Computed values

[PBEsol] PtPd₂Ni₅Si₈ (space group #6), (100) in-plane biaxial strain of -4.5%, no out-of-plane cell relaxation: density of states within about 0.4 eV of the Fermi energy = 0.253 states/eV per atom, strain energy = 76.40 meV atom⁻¹, direction-averaged in-plane stress σip (positive for tension) = -23.42 GPa